a-InGaZnO4 (cooling rate 3 K/ps), In atom (bonded to 6 O; 3.40 Å from the defect) at an O vacancy holding two H (charge +2; as one H on metal and a hydroxyl; the missing O was bonded to 3 Ga; nearest metals Ga at 1.6 Å, Ga at 2.1 Å, Ga at 2.7 Å, Ga at 2.9 Å and In at 3.4 Å)
functional: HSE06 on r2SCAN geometries
remark: such values missed their lab check, which had only other elements; a learned potential made the glass; includes a lasting rearrangement of the glass
quadrupole coupling C_Q of ¹¹⁵In: -176 MHz